When Zn₆STe₅ (P3m1) (biaxially strained by +3% in the (10-10) plane) is calculated with DFT (PBEsol), the strain energy per atom is 13.59 meV/atom and the avg. in-plane stress (+ = tension) is 2.745 GPa.
We ran r²SCAN+D3(BJ) on gray arsenic (R-3m) (+4.5% [11-20] uniaxial strain, lateral dimensions fixed) and found that its strain energy per atom is 18.23 meV/atom and its longitudinal stress in uniaxial tension (+) or compression (−) is 5.797 GPa.
When LiAs3O8 (C2/m) (+1.5% biaxial strain in the (001) plane) is calculated with DFT (PBEsol), the strain energy per atom is 3.228 meV/atom and the avg. in-plane stress (+ = tension) is 3.213 GPa.
When Pt₄W (I4/m) (biaxially strained by -1.2% in the (110) plane) is calculated with EAM (force field), the strain energy per atom is 2.472 meV/atom and the avg. in-plane stress (+ = tension) is -2.118 GPa.